DFT results

Q: What does r2SCAN meta-GGA give for Zn interstitial at the 90° Shockley partial dislocation in Si (Fd3̄m) (Burgers vector 1/6⟨112⟩, line along ⟨110⟩, glide plane (111), core structure: glide set, with the single-period reconstruction, one defect per 15.4 Å of line)?
A: The shortest bond length of Zn at the dislocation core in the 0 charge state is 2.45 Å, the Löwdin Q(Zn), core site, charge state 0 is 1.15 e, the distance from the dislocation core center to the most stable site, q = 0 is 1.2 Å and the excess Voronoi volume of its most stable site in the clean dislocation core, for charge state 0 is 1.8 %.

Task: estimate the r2SCAN meta-GGA result for interstitial Zn at the Sb core of the 30° Shockley partial in AlSb (F-43m) (Burgers vector 1/6⟨112⟩, line along ⟨110⟩, glide plane (111), core structure: glide set, with its core atoms paired along the line, one defect per 17.5 Å of line).
Answer: nearest-neighbor distance of Zn in bulk, q = 0 2.69 Å, net charge on the zinc atom from Löwdin population analysis, for the bulk defect with total charge 0 0.83 e and relaxation volume Ω_rel in the bulk for charge state 0 11.1 Å3